{"compound": "trirutile-type MgBi₂O₆", "system": "[001] axis strained uniaxially by +2%", "method": "DFT (r2SCAN)", "energy relative to the unstrained cell [meV/atom]": 3.377, "uniaxial stress, positive in tension [GPa]": 4.131}
{"compound": "B1 In1 N1 P1", "space_group": "R3m, rhombohedral", "system": "10 GPa", "method": "hybrid DFT (HSE06)", "calculated band gap [eV]": 1.10}
{"compound": "HfTiSi", "space_group": "P4/nmm", "method": "PET-OMat-S (machine-learned potential)", "formation energy [eV/atom]": -0.72}
{"compound": "SrMg3Ge2", "space_group": "Pn-3m", "method": "OFR2", "volume [Å³/atom]": 25.7}
{"compound": "ordered Hf₀.₅Ti₂.₅MoGa₂", "space_group": "C2/m, monoclinic", "system": "under biaxial strain of +2.4% in the (001) plane", "method": "BLYP", "calculated band gap [eV]": 0.00}
{"compound": "ordered In₀.₄Al₀.₆As", "space_group": "Imm2, orthorhombic", "method": "DFT (r2SCAN)", "calculated band gap [eV]": 1.44}
{"compound": "Li1 Se1 Te1 Y1", "space_group": "R3m, rhombohedral", "method": "DFT-PBEsol", "formation energy [eV/atom]": -1.50}
{"compound": "B1 Ga3 N2 P2", "space_group": "P3m1, trigonal", "method": "AM05", "density of states within about 0.2 eV of the Fermi level [states/eV per atom]": 0.057}
{"compound": "Ge2 Mg1 Pt1 Sr1", "space_group": "I4̄m2, tetragonal", "system": "under biaxial strain of +0.75% in the (001) plane", "method": "PET-MAD-S 1.6 (machine-learned potential)", "volume [Å³/atom]": 20.7}
{"compound": "Pt5 Ta1", "space_group": "Cmmm, orthorhombic", "method": "PET-MAD-S 1.6 (machine-learned potential)", "volume [Å³/atom]": 15.6}
{"compound": "Al3 In3 P2 Sb4", "space_group": "P3m1, trigonal", "system": "6 GPa", "method": "DFT-PBEsol", "lowest optical phonon at the zone centre (negative if imaginary) [cm⁻¹]": 19.98}
{"compound": "Al1 Bi1 Mg2 O6", "space_group": "R3, rhombohedral", "method": "hybrid DFT (HSE06)", "calculated smallest direct gap [eV]": 3.151}
{"compound": "In1 Y2 Zn1", "space_group": "P4/mmm, tetragonal", "system": "[001] axis strained uniaxially by +1.2%", "method": "DFT-PBEsol", "remark": "without LO-TO splitting", "highest zone-center phonon frequency [cm-1]": 152}
{"compound": "BaCaAu2P2", "space_group": "C2/m", "method": "vdW-DF-C09", "density of states within about 0.4 eV of the Fermi level [states/eV per atom]": 0.162}
{"compound": "Ir2 Ni2 V1", "space_group": "C2/m, monoclinic", "method": "hybrid DFT (HSE06)", "remark": "doubtful: the average over energy may be far from the value at the Fermi level itself, and can even change the other way", "density of states within about 0.2 eV of the Fermi level [states/eV per atom]": 0.659}
{"compound": "ZrTiNi2Ge4", "space_group": "P4mm", "system": "at 10 GPa", "method": "r2SCAN-L", "density of states within about 0.2 eV of the Fermi level [states/eV per atom]": 0.675}